First-principles data

According to DFT-r2SCAN, cleavage through a sheet of Ca on Ir sites in the (111) plane of Ir [Fm-3m] (3.91 Ca per nm² or 1 per 4 primitive cells of the plane, neutral cell, cut between atomic planes 2.22 Å apart) has an energy per unit area to pull the two half-crystals rigidly apart by 0.25 Å of 0.472 J/m2, an energy per unit area to pull the two half-crystals rigidly apart by 0.45 Å of 1.175 J/m2, an energy per unit area to pull the two half-crystals rigidly apart by 0.65 Å of 1.901 J/m2, an energy per unit area to pull the two half-crystals rigidly apart by 0.9 Å of 2.692 J/m2, an energy per unit area to pull the two half-crystals rigidly apart by 1.4 Å of 3.750 J/m2 and an energy per unit area to pull the two half-crystals rigidly apart by 2.2 Å of 4.458 J/m2.

According to DFT-r2SCAN, (100) cleavage through a layer of interstitial H in TiN [Fm-3m, no. 225] (2.79 H per nm² or 1 per 4 primitive cells of the plane, neutral cell, cut between atomic planes 2.12 Å apart, with Ti and N outermost on both sides) has an energy per unit area to pull the two half-crystals rigidly apart by 2.2 Å of 2.859 J/m2 and an ideal work of separation (rigid, fully separated) of 3.191 J/m2.

According to DFT-r2SCAN, cleavage on the (11-20) plane of SiO2 [P3121] (α-quartz structure, a corrugated cut whose sides interlock by 1.05 Å, with O outermost on both sides) has an energy per unit area to pull the two half-crystals rigidly apart by 1.05 Å of 4.681 J/m2, an energy per unit area to pull the two half-crystals rigidly apart by 1.4 Å of 5.934 J/m2, an energy per unit area to pull the two half-crystals rigidly apart by 1.9 Å of 6.964 J/m2, an energy per unit area to pull the two half-crystals rigidly apart by 2.6 Å of 7.400 J/m2 and an energy per unit area to pull the two half-crystals rigidly apart by 3.6 Å of 7.523 J/m2.

According to DFT-r2SCAN, cleavage through a sheet of Se on Si sites in the (001) plane of MoSi2 [I4/mmm] (C11b structure, 2.44 Se per nm² or 1 per 4 primitive cells of the plane, neutral cell, cut between atomic planes 1.33 Å apart, with Si outermost on both sides) has an energy per unit area to pull the two half-crystals rigidly apart by 2.2 Å of 3.651 J/m2 and an ideal work of separation (rigid, fully separated) of 3.955 J/m2.

According to DFT-r2SCAN, (100) cleavage of BP [F-43m, no. 216] (cut between atomic planes 1.13 Å apart, with P outermost on one side and B on the other) has an energy per unit area to pull the two half-crystals rigidly apart by 1.4 Å of 6.621 J/m2, an energy per unit area to pull the two half-crystals rigidly apart by 1.9 Å of 7.313 J/m2, an energy per unit area to pull the two half-crystals rigidly apart by 2.6 Å of 7.607 J/m2 and an energy per unit area to pull the two half-crystals rigidly apart by 3.6 Å of 7.736 J/m2.

At the DFT-r2SCAN level, (0001) cleavage of BeO [P6<sub>3</sub>mc, no. 186] (wurtzite structure, cut between atomic planes 1.65 Å apart, with Be outermost on one side and O on the other) shows an energy per unit area to pull the two half-crystals rigidly apart by 1.4 Å of 6.687 J/m2, an energy per unit area to pull the two half-crystals rigidly apart by 1.9 Å of 8.295 J/m2, an energy per unit area to pull the two half-crystals rigidly apart by 2.6 Å of 9.213 J/m2 and an energy per unit area to pull the two half-crystals rigidly apart by 3.6 Å of 9.537 J/m2.

According to DFT-r2SCAN, cleavage through a sheet of Cu on Rh sites in the (111) plane of Rh [Fm-3m] (4.0 Cu per nm² or 1 per 4 primitive cells of the plane, neutral cell, cut between atomic planes 2.19 Å apart) (remark: r2SCAN probably overstates the clean faces' magnetism) has an energy per unit area to pull the two half-crystals rigidly apart by 0.25 Å of 0.412 J/m2, an energy per unit area to pull the two half-crystals rigidly apart by 0.45 Å of 1.028 J/m2, an energy per unit area to pull the two half-crystals rigidly apart by 0.65 Å of 1.665 J/m2, an energy per unit area to pull the two half-crystals rigidly apart by 0.9 Å of 2.366 J/m2, an energy per unit area to pull the two half-crystals rigidly apart by 1.4 Å of 3.346 J/m2 and an energy per unit area to pull the two half-crystals rigidly apart by 2.2 Å of 4.047 J/m2.